Li4ZnP2 in P63mc; r²SCAN+rVV10; calculated minimum direct band gap: 1.96 eV
Cr₉O₁₄ in No. 155; r²SCAN+U; K_0: 191 GPa
Ru₄Ag₃Te₈SeCl in No. 6; r2SCAN meta-GGA; net spin moment: 0.0 μB/atom
WCs₂O₂Cl₄ in No. 44; HSE06 hybrid DFT; calculated minimum direct band gap: 4.17 eV; bandgap calculated with spin–orbit coupling (SOC): 4.09 eV